Within r2SCAN, Ba2AuGe in Cmcm is found to have an electric field gradient (EFG) Vzz at germanium nuclei of -12.3 ×10²¹ V/m², a Ge-site field-gradient asymmetry parameter of 0.63, a magnitude of the Ge quadrupole coupling constant of 58.5 MHz and a highest ν_NQR(Ge) of 9.43 MHz.

SSeW in P-6m2 was studied in r2SCAN+rVV10 shifted to the HSE06 gap, where its long-wavelength refractive index equals 3.41, its electronic contribution to the dielectric constant equals 11.6, its refractive index at 589 nm equals 4.13, its birefringence in the long-wavelength limit equals 0.697, its birefringence (λ = 589 nm) equals 1.373 and its E_onset (direct absorption, α = 1/μm) equals 1.99 eV.

Within r2SCAN, zincospiroffite (O8Te3Zn2) is found to have an average QTAIM charge of Zn of 1.41 e, an average QTAIM charge of Te of 2.37 e and an average QTAIM charge of O of -1.24 e.

Within r2SCAN, ZnWO3F2 in Cmcm is found to have a number of electrons in occupied 3d states per Zn atom of 9.9, a normalized first moment of the occupied Zn 3d projected density of states about the VBM of -3.63 eV, a number of electrons in occupied 5d states per W atom of 3.0, a normalized first moment of the occupied W 5d projected density of states about the VBM of -4.01 eV, a number of electrons in occupied 2p states per O atom of 4.8 and a normalized first moment of the occupied O 2p projected density of states about the VBM of -2.27 eV.

Hf2MnPd in Fm-3m was studied in r2SCAN, where its L* (CIELAB colour) equals 78, its a* (CIELAB colour) equals -1, its CIELAB b* equals 7 and its C* equals 7.

Within r2SCAN+rVV10, C24H30N6O6S2 in P-1 is found to have an average volume per atom of 9.3 Å^3/atom.

Within r2SCAN, AsCaNi in P6_3/mmc is found to have an enthalpy of formation of -0.91 eV atom⁻¹.

Within r2SCAN+rVV10, AgBa2Te4 in P-4m2 is found to have a density of states at the Fermi level with spin-orbit coupling of 0.31 per eV per atom.

Within r2SCAN, C2Ge2Ta3Ti in P3m1 is found to have a NN Ti–C separation of 2.16 Å, a NN Ta–C separation of 2.19 Å, a NN Ta–Ge separation of 2.70 Å and a NN Ti–Ge separation of 2.70 Å.

SnCO3 in Pnma was studied in r2SCAN+rVV10, where its number of electrons in occupied 5s states per Sn atom equals 1.8, its normalized first moment of the occupied Sn 5s projected density of states about the VBM equals -3.35 eV, its number of electrons in occupied 5p states per Sn atom equals 1.0, its normalized first moment of the occupied Sn 5p projected density of states about the VBM equals -3.39 eV, its number of electrons in occupied 2p states per C atom equals 1.4 and its normalized first moment of the occupied C 2p projected density of states about the VBM equals -6.75 eV.

Within r2SCAN+rVV10, C17H17NO5 in P-1 is found to have a DOS effective mass md* of the conduction band of 5.6 m_0, an effective density of states for electrons at T = 300 K of 3.3e+20 cm^-3, an energy offset of the second conduction band from the first of 0.23 eV, a density of states effective mass of holes of 15 m_0, a VB effective density of states at 300 K of 1.4e+21 cm^-3 and a splitting of the top two valence bands of 0.00 eV.

Mg14GaBi in Amm2 was studied in r2SCAN, where its ρλ figure of merit along the worst transport axis equals 16.7 ×10⁻¹⁶ Ω m².